Calculated properties

Within r2SCAN+U, FeSnRuO6 (space group P4_2nm, tetragonal) is found to have a mean Bader charge (Fe) of 1.99 e, a mean Bader charge (Sn) of 2.61 e, a mean Bader charge (Ru) of 2.21 e and a mean Bader charge (O) of -1.13 e.
Sr2Ag5Zn2 (space group P4/mmm, tetragonal) was studied in r²SCAN, where its mean Bader charge (Sr) equals 1.38 e, its mean Bader charge (Ag) equals -0.52 e and its mean Bader charge (Zn) equals -0.08 e.
BiIn2S4 (space group P4/nnc) was studied in r2SCAN+rVV10, where its mean Bader charge (Bi) equals 0.97 e, its mean Bader charge (In) equals 1.33 e and its mean Bader charge (S) equals -0.91 e.
Within r2SCAN+rVV10, C10H12BrNO3 (space group P2_1, monoclinic) is found to have a mean Bader charge (C) of 0.31 e, a mean Bader charge (H) of 0.15 e, a mean Bader charge (O) of -1.16 e, a mean Bader charge (N) of -1.32 e and a mean Bader charge (Br) of -0.08 e.
Fr2NbI2Br4 (space group I4/mmm, tetragonal) was studied in r2SCAN+rVV10, where its mean Bader charge (Fr) equals 0.85 e, its mean Bader charge (Nb) equals 1.88 e, its mean Bader charge (I) equals -0.56 e and its mean Bader charge (Br) equals -0.62 e.
Within r2SCAN+rVV10, CsMgPuTe3 (space group Cmcm, orthorhombic) is found to have a mean Bader charge (Cs) of 0.79 e, a mean Bader charge (Mg) of 1.59 e, a mean Bader charge (Pu) of 1.60 e and a mean Bader charge (Te) of -1.33 e.
Zr3NbC4 (space group Cmmm, orthorhombic) was studied in r²SCAN, where its mean Bader charge (Zr) equals 1.99 e, its mean Bader charge (Nb) equals 1.90 e and its mean Bader charge (C) equals -1.97 e.
Within r²SCAN, CaIrZnGe2 (space group I-4m2, tetragonal) is found to have a mean Bader charge (Ca) of 1.41 e, a mean Bader charge (Ir) of -1.07 e, a mean Bader charge (Zn) of 0.33 e and a mean Bader charge (Ge) of -0.33 e.
Within r²SCAN, Nb2IrSi2 (space group P4/mbm, tetragonal) is found to have a mean Bader charge (Nb) of 1.09 e, a mean Bader charge (Ir) of -2.03 e and a mean Bader charge (Si) of -0.08 e.
Ba5Sn2Bi5 (space group C2/m) was studied in r2SCAN+rVV10, where its mean Bader charge (Ba) equals 1.24 e, its mean Bader charge (Sn) equals -0.40 e and its mean Bader charge (Bi) equals -1.08 e.
Within r2SCAN+U+rVV10, PbCd2MnCl8 (space group P2/m) is found to have a mean Bader charge (Pb) of 1.35 e, a mean Bader charge (Cd) of 1.25 e, a mean Bader charge (Mn) of 1.47 e and a mean Bader charge (Cl) of -0.66 e.
Within r²SCAN, TiMnFeSb (space group F-43m, cubic) is found to have a mean Bader charge (Ti) of 1.09 e, a mean Bader charge (Mn) of -0.02 e, a mean Bader charge (Fe) of -0.26 e and a mean Bader charge (Sb) of -0.81 e.
PtAg15 (space group P-6m2, hexagonal) was studied in r²SCAN, where its mean Bader charge (Pt) equals -0.53 e and its mean Bader charge (Ag) equals 0.04 e.
Y4GeP3 (space group Pm-3m, cubic) was studied in r²SCAN, where its mean Bader charge (Y) equals 1.80 e, its mean Bader charge (Ge) equals -1.68 e and its mean Bader charge (P) equals -1.84 e.
Pd7Zn (space group Fm-3m, cubic) was studied in r²SCAN, where its mean Bader charge (Pd) equals -0.09 e and its mean Bader charge (Zn) equals 0.61 e.
Within r²SCAN, MnRh3Al2 (space group P4/mmm, tetragonal) is found to have a mean Bader charge (Mn) of 0.82 e, a mean Bader charge (Rh) of -1.65 e and a mean Bader charge (Al) of 2.06 e.
Within r2SCAN+rVV10, C10H9N3OS (space group P-1) is found to have a mean Bader charge (C) of 0.23 e, a mean Bader charge (H) of 0.22 e, a mean Bader charge (O) of -1.27 e, a mean Bader charge (N) of -1.01 e and a mean Bader charge (S) of 0.00 e.
PdPt7Bi2P2 (space group I4/mmm) was studied in r²SCAN, where its mean Bader charge (Pd) equals 0.18 e, its mean Bader charge (Pt) equals -0.32 e, its mean Bader charge (Bi) equals 0.68 e and its mean Bader charge (P) equals 0.37 e.
Within r²SCAN, BaAu2Sn (space group R-3m, rhombohedral) is found to have a mean Bader charge (Ba) of 1.38 e, a mean Bader charge (Au) of -0.83 e and a mean Bader charge (Sn) of 0.29 e.
Rb2HgF5 (space group C2/c, monoclinic) was studied in r²SCAN, where its mean Bader charge (Rb) equals 0.92 e, its mean Bader charge (Hg) equals 1.60 e and its mean Bader charge (F) equals -0.69 e.
Within r²SCAN, TiV2Ga2 (space group P4/mbm, tetragonal) is found to have a mean Bader charge (Ti) of 1.06 e, a mean Bader charge (V) of 0.62 e and a mean Bader charge (Ga) of -1.15 e.
Within r²SCAN, La4Pd (space group I4/m) is found to have a mean Bader charge (La) of 0.46 e and a mean Bader charge (Pd) of -1.84 e.
Hf2S (space group P-3m1, trigonal) was studied in r²SCAN, where its mean Bader charge (Hf) equals 0.75 e and its mean Bader charge (S) equals -1.50 e.
Within r2SCAN+rVV10, C6N3S2F4 (space group C2/c) is found to have a mean Bader charge (C) of 0.85 e, a mean Bader charge (N) of -1.32 e, a mean Bader charge (S) of 0.76 e and a mean Bader charge (F) of -0.67 e.
La2Au2Si3 (space group Cmcm, orthorhombic) was studied in r²SCAN, where its mean Bader charge (La) equals 1.49 e, its mean Bader charge (Au) equals -0.83 e and its mean Bader charge (Si) equals -0.44 e.
ZnV2O4 (space group I4_1/a, tetragonal) was studied in r2SCAN+U, where its mean Bader charge (Zn) equals 1.34 e, its mean Bader charge (V) equals 1.93 e and its mean Bader charge (O) equals -1.30 e.
Sc2Mg2Hf3 (space group Cmmm) was studied in r²SCAN, where its mean Bader charge (Sc) equals 1.01 e, its mean Bader charge (Mg) equals -0.35 e and its mean Bader charge (Hf) equals -0.44 e.
NiIr2Ga3 (space group P4/mmm) was studied in r²SCAN, where its mean Bader charge (Ni) equals -0.30 e, its mean Bader charge (Ir) equals -0.91 e and its mean Bader charge (Ga) equals 0.71 e.
FrPdAtO6 (space group P312, trigonal) was studied in r²SCAN, where its mean Bader charge (Fr) equals 0.95 e, its mean Bader charge (Pd) equals 1.55 e, its mean Bader charge (At) equals 3.16 e and its mean Bader charge (O) equals -0.94 e.
C18H20O (space group P-1) was studied in r2SCAN+rVV10, where its mean Bader charge (C) equals 0.02 e, its mean Bader charge (H) equals 0.04 e and its mean Bader charge (O) equals -1.17 e.
Within r²SCAN, LaNiIrGe2 (space group I-4m2, tetragonal) is found to have a mean Bader charge (La) of 1.55 e, a mean Bader charge (Ni) of -0.08 e, a mean Bader charge (Ir) of -1.07 e and a mean Bader charge (Ge) of -0.20 e.
BaSi6 (space group Im-3m, cubic) was studied in r²SCAN, where its mean Bader charge (Ba) equals 1.37 e and its mean Bader charge (Si) equals -0.23 e.